DFT results

Q: What does r²SCAN give for a neutral H$_{\mathrm{i}}$ center in hafnium nickel silicide (Hf$_{2}$NiSi$_{2}$) (space group #12) (30-atom supercell) (remark: doubtful: the average over energy may be far from the value at the Fermi level itself, and can even change the other way)?
A: The mean density of states in a window of roughly ±0.4 eV centred on E$_{F}$ is 0.448 states/eV per atom.

Q: What does HSE06 give for the intermetallic Fe$_{4}$ZnGa(010) surface (space group #12) (d$_{slab}$ = 4.0 Å)?
A: The mean density of states in a window of roughly ±0.2 eV centred on E$_{F}$ is 0.349 states/eV per atom, the spin polarization near the Fermi level is -11.70 % and the maximum local spin moment is 3.146 μ_B.

Q: What does r²SCAN give for the (010) surface of Mg2Zn3SSe4 (space group Imm2) (8.1 Å film)?
A: The surface energy is 0.49 J m⁻².

Task: estimate the PBEsol result for intermetallic Y$_{2}$RuNiGa$_{4}$ (space group #38).
Answer: mean density of states in a window of roughly ±0.4 eV centred on E$_{F}$ 0.615 states/eV per atom

Task: estimate the r²SCAN result for palmierite-type strontium orthovanadate.
Answer: electron effective mass 2.21 m0

Task: estimate the OFR2 result for Zr5Sn3S (space group P63/mcm).
Answer: mean density of states in a window of roughly ±0.4 eV centred on E$_{F}$ 0.508 states/eV per atom

Q: What does HSE06 give for HfNbZr$_{2}$Ti$_{4}$As$_{4}$ (space group #38)?
A: The volume per atom is 17.0 Å³ per atom.

Q: What does r²SCAN give for a neutral Ni vacancy (next to 7 Si and 1 V) in V2CoNi2Si4 (space group P3m1) (36-atom cell, from the pure elements) (remark: doubtful: it includes the strain energy of another functional's geometry)?
A: The formation energy E$_{f}$ is 2.96 eV.

Task: estimate the HSE06@PBE result for the GeSiO$_{4}$(010) surface (space group #7) (d$_{slab}$ = 7.1 Å).
Answer: calculated VBM–CBM gap 4.98 eV

Task: estimate the LDA result for intermetallic CaZn$_{2}$Bi$_{2}$ (space group #164).
Answer: mean density of states in a window of roughly ±0.2 eV centred on E$_{F}$ 0.085 states/eV per atom

Task: estimate the HSE12s result for a Mn$_{\mathrm{Pt}}$ center in intermetallic Pt$_{2}$In$_{3}$ (space group #164) (1-in-12 replacement).
Answer: mean density of states in a window of roughly ±0.4 eV centred on E$_{F}$ 0.225 states/eV per atom, spin polarization near the Fermi level -2.42 %, total magnetization of the cell 4.287 μ_B and maximum local spin moment 4.501 μ_B

Q: What does r²SCAN give for the (11-20) surface of francium ruthenium fluoride (FrRuF$_{6}$) (space group #166) (d$_{slab}$ = 8.1 Å)?
A: The net spin moment is 0.38 μB/atom.

Task: estimate the r2SCAN+SOC result for titanium vanadium molybdenum carbide (Ti$_{3}$VMoC$_{5}$) (space group #8).
Answer: E$_{form}$ -0.77 eV/atom

Q: What does r²SCAN give for intermetallic Mg$_{5}$Pd (space group #123)?
A: The calculated VBM–CBM gap is 0.00 eV.

Q: What does LDA give for the (110) surface of TiPdNiSn (space group F-43m) (8.8 Å film)?
A: The WF is 4.66 eV.

Q: What does MS0 give for a Cl$_{\mathrm{S}}$ center (2-fold site) in a sheet of tin sesquisulfide (Sn$_{2}$S$_{3}$) (1-in-18 replacement) (remark: doubtful: it includes the strain energy of another functional's geometry)?
A: The energy of substitution is -0.41 eV.

Task: estimate the TASK result for calcium rhodium gallium germanide (Ca$_{3}$RhGa$_{3}$Ge$_{2}$) (space group #189).
Answer: mean density of states in a window of roughly ±0.4 eV centred on E$_{F}$ 0.415 states/eV per atom

Task: estimate the r²SCAN result for radium lutetium molybdenum oxide (Ra$_{2}$LuMoO$_{6}$) (space group #139).
Answer: mean density of states in a window of roughly ±0.4 eV centred on E$_{F}$ 0.424 states/eV per atom

Q: What does PET-OMAD-S (machine-learned potential) give for intermetallic Ba$_{3}$Mg$_{3}$CuAu$_{2}$ (space group #189)?
A: The E$_{form}$ is -0.31 eV/atom.

Task: estimate the PBEsol result for a neutral v$_{\mathrm{Sn}}$ center (next to 3 Se and 3 Sn) in tin selenide (Sn$_{5}$Se$_{4}$) (space group #14) (36-atom supercell).
Answer: mean outward NN displacement Δr around the defect -0.171 angstrom and maximum host-atom displacement 0.985 angstrom

Q: What does PBEsol give for a Sn$_{\mathrm{I}}$ center (site 3 of 4) in KAuI$_{4}$O$_{12}$ (space group #1) (12.5% Sn-doped)?
A: The total magnetization of the cell is 1 μ_B and the maximum local spin moment is 0.190 μ_B.

Q: What does PBEsol give for TiCo2P2 (space group I4/mmm) (remark: doubtful: it relaxed to a cell whose proportions differ from the given one's by over 8%)?
A: The net spin moment is 0.16 μB/atom.

Q: What does LDA give for the Ca$_{2}$PF(010) surface (space group #59) (d$_{slab}$ = 8.5 Å)?
A: The surface energy is 0.95 J m⁻².

Q: What does r²SCAN give for a Cd$_{\mathrm{As}}$ center in luzonite (Cu$_{3}$AsS$_{4}$) (1-in-4 replacement)?
A: The energy of substitution is -0.37 eV.